crystal, space group, case, functional, remark, result, lab value
stishovite (SiO2), P42/mnm, "(110) surface, 9.0 Å film", SevenNet-0 (machine-learned potential), -, γ_surf 1.25 J m⁻², "SiO2 (phase not stated): mean surface energy = 0.2577 J/m² (powder, filler surface in air, sum of dispersion and polar components, gravimetric wetting measurement)"
MgCdHgZnTe4, I-4, -, LDA, -, formation enthalpy -0.42 eV atom⁻¹, -
HfGeSn4N8, "Pm, monoclinic", -, r2SCAN, doubtful, reciprocal of the direction-averaged inverse hole effective mass 1.596 mₑ, -
trigonal Te, -, "neutral monovacancy, 27-atom supercell, elemental reference states", MACE-MPA-0 (machine-learned potential), doubtful: it relaxed to a cell whose proportions differ from the given one's by over 8%, ΔEf 0.24 eV, "Te (P3121): vacancy formation energy = 0.8 eV (single crystal, approximate, from quenched-in acceptor concentration attributed to vacancies, quenching)"
Al3InGa2Se4S2, "Cm, monoclinic", -, HSE06@PBE, -, computed bandgap 1.90 eV, -
(100)-oriented Pd2GeSi surface, "Pmn21, orthorhombic", d_slab = 7.0 Å, LDA, -, average DOS within approximately ±0.2 eV of the Fermi level 0.357 states/eV per atom, -
IrCoSi2, P21, "(001) surface, 13.9 Å film", PET-OMat-S (machine-learned potential), -, γ_surf 1.40 J m⁻², -
Sn4S6TeSe, "R3m, rhombohedral", -, PBEsol, -, Hill shear modulus 23.04 GPa; Young's modulus (Voigt–Reuss–Hill average) 57.64 GPa; highest zone-center phonon frequency of the computed cell 299.0 1/cm; mixing enthalpy with respect to R-3m Sn2S3Se and R-3m Sn2S3Te 3.326 meV/atom; Poisson's ratio (Voigt–Reuss–Hill average) 0.251; longitudinal acoustic velocity (polycrystalline average) 3.766 km/s, -
Ba2ZrTiO6, "Fm-3m, cubic", "neutral Ba vacancy, 40 atoms per supercell", LAK, "doubtful: the moment doesn't fit the electron count, so bands are partly filled on this k-mesh", net spin magnetic moment per cell 0.676 μ_B; largest local magnetic moment (spin contribution) 0.033 μ_B, -
(110)-oriented FeNi2 surface, "I4/mmm, tetragonal", d_slab = 3.6 Å, PBE, -, WF 4.70 eV, -
(110)-oriented NbP surface, "I41md, tetragonal", d_slab = 10.6 Å, PBE, -, average nearest-neighbour interatomic distance 2.489 Å; film thickness measured between the outermost atomic centers 9.563 Å; shortest nearest-neighbor distance 2.388 Å, -
(11-20)-oriented Ga3P2As surface, "P3m1, trigonal", d_slab = 3.9 Å, HSE06@PBE, -, computed bandgap 2.43 eV, -
NiBNBi, "P4/nmm, tetragonal", "two-dimensional (2D) nanosheet, 2-layer stack", PBE+D3(BJ), -, average DOS within approximately ±0.2 eV of the Fermi level 0.234 states/eV per atom, -
(10-10)-oriented MgAg surface, "R-3m, rhombohedral", d_slab = 4.3 Å, PBE, -, WF 3.79 eV, -
ScInN2, "R-3m, rhombohedral", "substitutional Ge impurity at the N site, biaxially strained by +1.2% in the (0001) plane ({111} in cubic notation), substituted fraction 1/14", LDA, doubtful: it includes the strain energy of another functional's geometry, substitution energy 5.23 eV, -
LiScS2, "R-3m, rhombohedral", "substitutional P impurity at the S site, substitution level 1/26", RPBE, doubtful: it includes the strain energy of another functional's geometry, substitution energy 2.99 eV, -
Ga8Te3Se3S2, "P3m1, trigonal", "neutral Ga vacancy (site 2 of 8), 48 atoms per supercell", PBE+D3(BJ), -, mean outward displacement of first-shell atoms from the defect site -0.537 Å; largest atomic shift in the host crystal 0.904 Å, -
InGa2As2Sb, "P3m1, trigonal", -, BLYP, -, average DOS within approximately ±0.4 eV of the Fermi level 0.067 states/eV per atom, -
TiBrCl, "P4/nmm, tetragonal", -, PBE, -, reciprocal of the direction-averaged inverse hole effective mass 2.466 mₑ; largest local magnetic moment (spin contribution) 1.442 μ_B, -
(11-20)-oriented IrCo2 surface, "P-3m1, trigonal", d_slab = 5.3 Å, PBE, -, γ_surf 2.45 J m⁻², -
(11-20)-oriented InAlPSb surface, "R3m, rhombohedral", d_slab = 6.5 Å, SevenNet-l3i5 (machine-learned potential), -, γ_surf 0.55 J m⁻², -
(100)-oriented TiSiGe surface, "Fdd2, orthorhombic", d_slab = 6.1 Å, r2SCAN, -, average DOS within approximately ±0.2 eV of the Fermi level 0.646 states/eV per atom, -
Ga2AlP2Sb, I-4m2, -, r2SCAN+D3(BJ), doubtful: it includes the strain energy of another functional's geometry, formation enthalpy -0.42 eV atom⁻¹, -
α-SnO, "P4/nmm, tetragonal", "neutral Sn self-interstitial, 32-atom simulation cell, O-rich chemical potentials", PBEsol, doubtful: it includes the strain energy of another functional's geometry, ΔEf 6.45 eV, -